Calculated properties

Within PET-OMat-S (machine-learned potential), gamma-molybdenum monocarbide (P-6m2, No. 187) (+1.5% uniaxial strain along [11-20], other dimensions held) is found to have an E_strained − E_unstrained of 4.139 meV per atom and an axial stress under uniaxial loading (tensile positive) of 8.571 GPa. Si3 Sn1 (P3m1, No. 156) (-1.6% biaxial strain in the (0001) plane) was studied in GFN1-xTB (tight binding), where its E_strained − E_unstrained equals 5.749 meV per atom and its mean in-plane stress (negative in compression) equals -2.337 GPa. Within GFN1-xTB (tight binding), zinc-blende AlP (F-43m) (-2% biaxial strain in the (001) plane) is found to have an E_strained − E_unstrained of 5.696 meV per atom and a mean in-plane stress (negative in compression) of -2.196 GPa. zinc-blende GaSb (F-43m) (-2% biaxial strain in the (001) plane) was studied in PBE+SOC, where its E_strained − E_unstrained equals 6.154 meV per atom and its mean in-plane stress (negative in compression) equals -1.637 GPa. Within PBE+SOC, AlSb (F-43m) (+1.5% biaxial strain in the (001) plane) is found to have an E_strained − E_unstrained of 3.187 meV per atom and a mean in-plane stress (negative in compression) of 1.123 GPa. Within PET-MAD-S 1.6 (machine-learned potential), Mg3 O4 Zn1 (Pm-3m, No. 221) (-3% biaxial strain in the (001) plane) is found to have an E_strained − E_unstrained of 19.01 meV per atom and a mean in-plane stress (negative in compression) of -11.69 GPa. Within DFT-PBE, antifluorite beryllium carbide (-0.8% biaxial strain in the (001) plane) is found to have an E_strained − E_unstrained of 2.057 meV per atom and a mean in-plane stress (negative in compression) of -4.821 GPa. Within DFT-PBE, diamond (carbon) (+1% biaxial strain in the (001) plane) is found to have an E_strained − E_unstrained of 3.922 meV per atom and a mean in-plane stress (negative in compression) of 11.04 GPa. Within PET-OMAD-S (machine-learned potential), antifluorite disodium sulfide (Fm-3m, No. 225) (-2% biaxial strain in the (001) plane) is found to have an E_strained − E_unstrained of 3.428 meV per atom and a mean in-plane stress (negative in compression) of -1.240 GPa. hcp zinc (+3.6% uniaxial strain along [11-20]) was studied in rev-vdW-DF2 (remark: doubtful), where its E_strained − E_unstrained equals 3.922 meV per atom. Al1 N2 Sc1 (R-3m, No. 166) (-2.4% biaxial strain in the (0001) plane, other dimensions held) was studied in DFT-PBEsol, where its E_strained − E_unstrained equals 22.50 meV per atom and its mean in-plane stress (negative in compression) equals -16.14 GPa. Within PET-OMat-S (machine-learned potential), silicon carbide (P3m1, No. 156) (+1.5% biaxial strain in the (0001) plane, other dimensions held) is found to have an E_strained − E_unstrained of 7.578 meV per atom and a mean in-plane stress (negative in compression) of 7.192 GPa.